First-principles data

Task: estimate the PBEsol on HSE06 geometries result for aluminum-site osmium (Os_Al) in sapphire (aluminum(III) oxide) (charge +1, spin 1, about C1 symmetry, nucleus: Al with 6 O at 1.85 to 1.97 Å, 3.3 Å from the atom with the most spin) (remark: not fully relaxed; the isotropic part lacks core polarization).
Answer: isotropic ²⁷Al hyperfine coupling a 9.73 MHz and axial ²⁷Al hyperfine coupling b (A∥ = a + 2b) 1.20 MHz

Task: estimate the HSE06 hybrid DFT result for a pair made of aluminum-site silicon and aluminum-site scandium (Si_Al–Sc_Al) in wurtzite aluminium nitride (P6₃mc) (charge 0, spin 1/2, about C1 symmetry, nucleus: Al with 4 N at 1.90 to 1.94 Å, 2.94 Å from the atom with the most spin) (remark: the isotropic part lacks core polarization).
Answer: isotropic ²⁷Al hyperfine coupling a 35.4 MHz and axial ²⁷Al hyperfine coupling b (A∥ = a + 2b) 11.4 MHz